formula & space group & case & method & remark & result & experimental value \\
\hline
TiCoAs & Pnma & (010) surface, 3.7 Å film & r²SCAN & - & surface energy σ 1.9 J/m² & - \\
Ti$_{2}$CuAl$_{3}$ & #156 & neutral vacant Ti site (next to 6 Al and 6 Ti), supercell size: 24 atoms & r²SCAN & - & density of states within about 0.4 eV of the Fermi energy 0.671 states/eV per atom & - \\
Au & Im-3m & Ti substituting for Au, 1 in 32 & MACE-MPA-0 (machine-learned potential) & - & substitution energy E$_{sub}$ -0.9 eV & - \\
LaScPd$_{6}$ & #123 & neutral antisite Sc on the Pd sublattice (next to 8 Pd and 4 Sc), 32-atom supercell, referenced to the pure elements & OFR2 & doubtful: it includes the strain energy of another functional's geometry & E$_{f}$ -1.0 eV & - \\
orthorhombic perovskite BaTiO$_{3}$ & - & - & DD-RSH-CAM & - & theoretical largest energy gap near the Fermi level 4.695 eV; theoretical energy separation between the highest filled and lowest empty states 4.695 eV & BaTiO3 (tetragonal, P4mm): band gap 3.3 eV \\
CdHg6S5SeTe & Cm, No. 8 & - & Stillinger-Weber (force field) & - & Voigt–Reuss–Hill shear modulus 22.92 GPa; Hill Young's modulus E$_{H}$ 61.10 GPa; highest phonon frequency at q = 0 for the cell used in the calculation 348.1 cm-1; ΔH$_{mix}$ relative to CdHg$_{6}$SeTe$_{6}$ (Imm2) and CdHg$_{6}$SeS$_{6}$ (Imm2) 6.293 meV per atom; ν$_{VRH}$ 0.333; longitudinal wave speed c$_{L}$ in a polycrystal 3.487 km/s & - \\
CaLaCo4P4 & P4/mmm & (101) surface, 7.1 Å film & PBEsol+DMFT & - & max. long-lived d moment (PM state) 0.140 Bohr magnetons; instantaneous d-shell moment (maximum over sites) 1.382 Bohr magnetons; m*/m$_{band}$ 1.253 & - \\
TiVO$_{4}$ & #44 & (010) slab, 9.4 Å thick film & SOGGA & - & net magnetic moment μ 0.2 μ_B/atom & - \\